Computed values

According to PBE0@PBE, ordered Hg0.25Zn0.75S (P3m1) (-1% isotropic strain within the (10-10) plane) has a calculated smallest direct gap of 2.697 eV.
At the SCAN level, PbSrZr2O6 (P4/mmm) shows a calculated smallest direct gap of 3.405 eV.
At the HSE level, ordered RbI0.5Br0.5 (P4/mmm) (in the Cs2IBr lattice) shows a calculated smallest direct gap of 4.158 eV.
According to GGA-PBEsol, Hf2LaRbS6 (P4/mmm) has a calculated smallest direct gap of 0.686 eV.
According to HSE06@PBE, InGa3Al2N6 (Cm) (+2% biaxial strain in the (001) plane) has a calculated smallest direct gap of 2.760 eV.
At the HSE06@PBE level, SnSiO4 (Pmmm) (at 5 GPa) shows a calculated smallest direct gap of 3.565 eV.
According to r2SCANh, CuScSTe (Pmm2) has a calculated smallest direct gap of 0.482 eV.
According to GGA-PBE, Sc2O2Se (I4/mmm) has a calculated smallest direct gap of 1.987 eV.